HSE gives IrPtSn4(101) surface in P4/mmm, #123 (3.7 Å film) (remark: doubtful) a density of states within about 0.2 eV of the Fermi level of 0.483 states/eV per atom.

GGA-PBEsol predicts that Zr3CoAl3Sn2 in P-62m has a density of states within about 0.2 eV of the Fermi level of 0.626 states/eV per atom, a spin polarisation near the Fermi level of -1.36 %, a shear modulus (Hill average) of 61.24 GPa, a Young's modulus (Hill average) of 155.7 GPa, an elastic constant C11 of 171.5 GPa and an elastic constant C12 of 86.15 GPa.

GGA-PBEsol gives Mg2In7(10-11) surface in P-31m, #162 (8.4 Å film) (remark: doubtful) a density of states within about 0.2 eV of the Fermi level of 0.422 states/eV per atom.

optB88-vdW gives HfTi2Al2(100) surface in P4/mbm, #127 (7.4 Å film) a density of states within about 0.2 eV of the Fermi level of 1.259 states/eV per atom.

GGA-PBEsol gives WFe2Al(110) surface in P4/mmm, #123 (8.1 Å film) a density of states within about 0.2 eV of the Fermi level of 0.695 states/eV per atom.

r²SCAN predicts that Sc4Ag2InAl(10-10) surface in R-3m, #166 (4.2 Å film) has a density of states within about 0.2 eV of the Fermi level of 1.156 states/eV per atom.

r²SCAN gives Fe4Co3(100) surface in I4/mmm, #139 (4.2 Å film) a density of states within about 0.2 eV of the Fermi level of 0.948 states/eV per atom, a spin polarisation near the Fermi level of -69.02 % and a largest spin moment on one atom of 3.270 μB.

GGA-PBEsol predicts that the (010) surface of MnFe7 in Cmmm (5.9 Å film) (remark: doubtful) has a density of states within about 0.2 eV of the Fermi level of 1.224 states/eV per atom, a spin polarisation near the Fermi level of -10.72 % and a largest spin moment on one atom of 2.584 μB.

GGA-PBEsol predicts that the (001) face of tetratantalum hafnium pentacarbide (HfTa4C5) in I4/m, #87 (8.9 Å film) (remark: doubtful) has a density of states within about 0.2 eV of the Fermi level of 0.290 states/eV per atom.

LDA predicts that the (010) surface of Pd2In in Pnma (10.4 Å film) has a density of states within about 0.2 eV of the Fermi level of 0.422 states/eV per atom.

r²SCAN predicts that a (0001)-oriented film of ScZr3In3 (about 12 Å thick (on the ordered crystal's own axes), with Ga for the outermost In) has a density of states within about 0.2 eV of the Fermi level of 0.802 states/eV per atom.

GGA-PBEsol predicts that Ru3Ni in P-6m2, #187 has a density of states within about 0.2 eV of the Fermi level of 0.959 states/eV per atom, a mean Fermi velocity of 4.041 10⁵ m/s, a shear modulus (Hill average) of 161.9 GPa, a Young's modulus (Hill average) of 413.2 GPa, an elastic constant C11 of 561.1 GPa and an elastic constant C12 of 196.2 GPa.

r2SCAN+rVV10 predicts that Co2NiAl3(110) surface in P4/mmm, #123 (8.0 Å film) has a density of states within about 0.2 eV of the Fermi level of 0.565 states/eV per atom.

r²SCAN predicts that Nb8Mn(100) surface in I4/mmm, #139 (9.7 Å film) has a density of states within about 0.2 eV of the Fermi level of 1.040 states/eV per atom.

r2SCAN+D4 gives the (010) surface of Ag2AsSe3 in Imm2 (12.0 Å film) a density of states within about 0.2 eV of the Fermi level of 0.396 states/eV per atom.

EV93 gives ScCoFeGe2(100) surface in I-4m2, #119 (7.7 Å film) a density of states within about 0.2 eV of the Fermi level of 0.785 states/eV per atom, a spin polarisation near the Fermi level of -33.23 % and a largest spin moment on one atom of 2.392 μB.

r²SCAN gives a (10-10)-oriented film of CoPt2O6 (about 13 Å thick (on the ordered crystal's own axes)) a density of states within about 0.2 eV of the Fermi level of 0.451 states/eV per atom, a spin polarisation near the Fermi level of -57.44 % and a largest spin moment on one atom of 2.887 μB.

HSEsol gives Ti2Rh(001) surface in I4/mmm, #139 (19.4 Å film) a density of states within about 0.2 eV of the Fermi level of 0.698 states/eV per atom.

LDA predicts that TiNb2Mo3(010) surface in Cmm2, #35 (6.8 Å film) has a density of states within about 0.2 eV of the Fermi level of 1.349 states/eV per atom.

GGA-PBEsol predicts that the (100) surface of CaCo2As2 in P4/nmm (4.0 Å film) has a density of states within about 0.2 eV of the Fermi level of 0.908 states/eV per atom, a spin polarisation near the Fermi level of -34.80 % and a largest spin moment on one atom of 1.098 μB.

r²SCAN gives V4Pd(100) surface in Fmmm, #69 (7.7 Å film) a density of states within about 0.2 eV of the Fermi level of 1.243 states/eV per atom.

HSE gives Ag4CuIn(11-20) surface in P3m1, #156 (8.8 Å film) (remark: doubtful) a density of states within about 0.2 eV of the Fermi level of 0.357 states/eV per atom.

HSE predicts that Mg3ZnAl(110) surface in C2/m, #12 (16.7 Å film) has a density of states within about 0.2 eV of the Fermi level of 0.361 states/eV per atom.

GGA-PBEsol gives CrPd2Au6(100) surface in C2/m, #12 (11.5 Å film) (remark: not the ground state) a density of states within about 0.2 eV of the Fermi level of 0.559 states/eV per atom, a spin polarisation near the Fermi level of 35.78 % and a largest spin moment on one atom of 3.417 μB.

optPBE-vdW predicts that a (010) film of Ga (about 12 Å thick) (remark: doubtful) has a density of states within about 0.2 eV of the Fermi level of 0.411 states/eV per atom.

HSE03 gives the (100) surface of CaRuCuSi2 in I-4m2 (11.9 Å film) a density of states within about 0.2 eV of the Fermi level of 0.402 states/eV per atom.

GGA-PBEsol predicts that PtPd6Ag2(100) surface in C2/m, #12 (12.4 Å film) has a density of states within about 0.2 eV of the Fermi level of 1.497 states/eV per atom.

optB88-vdW gives the (100) surface of NbRh2Zn in I4/mmm (4.0 Å film) a density of states within about 0.2 eV of the Fermi level of 1.030 states/eV per atom.

GGA-PBEsol predicts that CsCuCoS2(100) surface in I-4m2, #119 (3.8 Å film) has a density of states within about 0.2 eV of the Fermi level of 0.600 states/eV per atom and a largest spin moment on one atom of 0.850 μB.

r²SCAN predicts that a (100)-oriented film of TiIrAu (about 13 Å thick (on the ordered crystal's own axes), with Ag for the outermost Au) has a density of states within about 0.2 eV of the Fermi level of 0.621 states/eV per atom.

AM05 gives La2Fe2P2N(110) surface in C2/m, #12 (3.5 Å film) a density of states within about 0.2 eV of the Fermi level of 0.848 states/eV per atom.

HISS gives the (110) surface of W4Cr5 in I4/mmm (12.6 Å film) a density of states within about 0.2 eV of the Fermi level of 0.500 states/eV per atom.